Compound & Case & Method & Remark & IAO partial charge on Zn in the ground state [e] \\
\hline
amorphous HfO2 on amorphous InGaZnO4 & Zn atom (bonded to 5 O at 1.96 to 2.27 Å; 2.7 Å from the defect's centre; 0.3 Å into the amorphous InGaZnO4 from the interface) at an O vacancy with added H (charge +3; 0.2 Å into the amorphous InGaZnO4 from the interface) in a stack & HSE06 & one small model of the interface; includes a wider rearrangement of the stack; atoms move off their sites; the passivant doesn't stay bonded at the defect & 1.53 \\